Computed values

At the DFT (LDA) level, a neutral Te vacancy in Y4C2Te (P21/m) (28-atom cell, from the pure elements) (remark: doubtful: it includes the strain energy of another functional's geometry) shows an energy of formation of 4.32 eV.